First-principles data

wurtzite aluminum nitride in P63mc, no. 186, Ni dopant on an Al site, charge -1, spin 1, about Cs symmetry, nucleus: Al with 4 N at 1.89 to 1.90 Å, 4.95 Å from the atom with the most spin by r²SCAN on HSE06 geometries → e²qQ/h of ²⁷Al 0.75 MHz, ∫(ρ↑ − ρ↓) dV over the atom's Voronoi cell 0.002 electrons
θ-Al2O3 in C2/m, N on O's site next to N on O's site, charge -1, spin 1/2, on the O site with 3 Al at a mean 1.79 Å and the O site with 3 Al at a mean 1.79 Å, about C2h symmetry, nucleus: Al with 1 N at 1.85 Å and 5 O at 1.90 to 2.05 Å, 1.85 Å from the atom with the most spin, mean of 2 alike by PBEsol on HSE06 geometries (remark: this charge is never the stable one) → e²qQ/h of ²⁷Al -11.0 MHz, ∫(ρ↑ − ρ↓) dV over the atom's Voronoi cell 0.003 electrons